With r²SCAN, we obtain for Bi₃SbTe₆ in R3̄m, no. 166 (remark: the doped crystal may be unstable) a r2SCAN electron-phonon coupling constant λ at a doping of 0.05 electrons per atom of 0.74, an Allen-Dynes logarithmic average frequency ωln for n-type doping of 0.05 carriers per atom, calculated with r2SCAN of 8.8 meV, a r2SCAN superconducting transition temperature from anisotropic theory with 0.05 added electrons per atom of 4.1 K and a r2SCAN superconducting transition temperature at a doping of 0.05 electrons per atom of 3.9 K.
With r²SCAN, we obtain for SiTe in Cmc21 a r2SCAN electron-phonon coupling constant λ at a doping of 0.05 electrons per atom of 1.98, an Allen-Dynes logarithmic average frequency ωln for n-type doping of 0.05 carriers per atom, calculated with r2SCAN of 4.3 meV, a r2SCAN superconducting transition temperature from anisotropic theory with 0.05 added electrons per atom of 8.5 K and a r2SCAN superconducting transition temperature at a doping of 0.05 electrons per atom of 8.3 K.
Calculations on AlInO₃ in P6₃/mmc, no. 194 with r²SCAN yield a r2SCAN electron-phonon coupling constant λ at a doping of 0.05 electrons per atom of 0.275, an Allen-Dynes logarithmic average frequency ωln for n-type doping of 0.05 carriers per atom, calculated with r2SCAN of 43.7 meV, a r2SCAN superconducting transition temperature from anisotropic theory with 0.05 added electrons per atom of 0.0 K and a r2SCAN superconducting transition temperature at a doping of 0.05 electrons per atom of 0.0 K.
With r²SCAN, we obtain for InSbTe3 in R3m a r2SCAN electron-phonon coupling constant λ at a doping of 0.05 electrons per atom of 0.59, an Allen-Dynes logarithmic average frequency ωln for n-type doping of 0.05 carriers per atom, calculated with r2SCAN of 7.4 meV, a r2SCAN superconducting transition temperature from anisotropic theory with 0.05 added electrons per atom of 1.7 K and a r2SCAN superconducting transition temperature at a doping of 0.05 electrons per atom of 1.8 K.
Calculations on cubic spinel cadmium indium oxide with r²SCAN yield a r2SCAN electron-phonon coupling constant λ at a doping of 0.05 electrons per atom of 0.117, an Allen-Dynes logarithmic average frequency ωln for n-type doping of 0.05 carriers per atom, calculated with r2SCAN of 39.7 meV, a r2SCAN superconducting transition temperature from anisotropic theory with 0.05 added electrons per atom of 0.0 K and a r2SCAN superconducting transition temperature at a doping of 0.05 electrons per atom of 0.0 K.
With r²SCAN, we obtain for InS₃Sc in Cmc2₁, no. 36 a r2SCAN electron-phonon coupling constant λ at a doping of 0.05 electrons per atom of 0.42, an Allen-Dynes logarithmic average frequency ωln for n-type doping of 0.05 carriers per atom, calculated with r2SCAN of 13.4 meV, a r2SCAN superconducting transition temperature from anisotropic theory with 0.05 added electrons per atom of 0.6 K and a r2SCAN superconducting transition temperature at a doping of 0.05 electrons per atom of 0.6 K.
Calculations on Bi₂S₂Se in R3̄m, no. 166 with r²SCAN (remark: the doped crystal may be unstable) yield a r2SCAN electron-phonon coupling constant λ at a doping of 0.05 electrons per atom of 0.64, an Allen-Dynes logarithmic average frequency ωln for n-type doping of 0.05 carriers per atom, calculated with r2SCAN of 6.3 meV, a r2SCAN superconducting transition temperature from anisotropic theory with 0.05 added electrons per atom of 1.7 K and a r2SCAN superconducting transition temperature at a doping of 0.05 electrons per atom of 1.7 K.
Calculations on orthorhombic tin(II) selenide in Pnma, no. 62 with r²SCAN yield a r2SCAN electron-phonon coupling constant λ at a doping of 0.05 electrons per atom of 0.56, an Allen-Dynes logarithmic average frequency ωln for n-type doping of 0.05 carriers per atom, calculated with r2SCAN of 9.0 meV, a r2SCAN superconducting transition temperature from anisotropic theory with 0.05 added electrons per atom of 2.1 K and a r2SCAN superconducting transition temperature at a doping of 0.05 electrons per atom of 1.7 K.